Simulation summary

crystal  symmetry  case  method  remark  result
monoclinic hafnium oxide  P21/c  substitutional yttrium impurity at the hafnium site, spin-polarized, total moment 1 μB at charge state 0 and 0 μB at charge state -1  HISS  the same atoms are lower as another defect; from an extrapolated curve; such values missed their lab check  structural relaxation energy of the q = 0 state from the atomic positions of the q = -1 state 1.33 eV; Huang–Rhys S of the final charge state 0 after a vertical transition at the geometry of charge state -1 43
beta-silicon nitride  -  interstitial carbon, total magnetic moment 1 μB for q = +1 and 2 μB for q = 0, metastable configuration at q = 0  HSE06 hybrid DFT  from an extrapolated curve; such values missed their lab check  structural relaxation energy of the q = 0 state from the atomic positions of the q = +1 state 2.98 eV; Huang–Rhys S of the final charge state 0 after a vertical transition at the geometry of charge state +1 62
silicon  -  scandium at a substitutional site, total magnetic moment 0 μB for q = +1 and 1 μB for q = 0, metastable configuration at q = +1  HSE06 hybrid DFT  a lower electronic state was found; one charge would lose its carrier to a band; such values missed their lab check  structural relaxation energy of the q = +1 state from the atomic positions of the q = 0 state 0.19 eV; structural relaxation energy of the q = 0 state from the atomic positions of the q = +1 state 0.23 eV
4H-silicon carbide  -  substitutional mercury impurity at the silicon site, Si_h site, net magnetic moment 2 μB when the charge is 0 and 1 μB when it is -1  HISS  such values missed their lab check  structural relaxation energy of the q = 0 state from the atomic positions of the q = -1 state 0.32 eV; Huang–Rhys S of the final charge state 0 after a vertical transition at the geometry of charge state -1 8.4; effective phonon energy ħΩ in charge state 0, along the 0/-1 configuration coordinate 30 meV; structural relaxation energy of the q = -1 state from the atomic positions of the q = 0 state 0.36 eV; Huang–Rhys S of the final charge state -1 after a vertical transition at the geometry of charge state 0 8.5; effective phonon energy ħΩ in charge state -1, along the 0/-1 configuration coordinate 35 meV
quartz (silica)  P3221  interstitial platinum, spin-polarized, total moment 0 μB at charge state +2 and 1 μB at charge state +1  r2SCAN meta-GGA  a lower electronic state was found; such values missed their lab check  structural relaxation energy of the q = +2 state from the atomic positions of the q = +1 state 1.24 eV; Huang–Rhys S of the final charge state +2 after a vertical transition at the geometry of charge state +1 50; effective phonon energy ħΩ in charge state +2, along the +2/+1 configuration coordinate 19 meV; structural relaxation energy of the q = +1 state from the atomic positions of the q = +2 state 1.74 eV; Huang–Rhys S of the final charge state +1 after a vertical transition at the geometry of charge state +2 94; effective phonon energy ħΩ in charge state +1, along the +2/+1 configuration coordinate 15 meV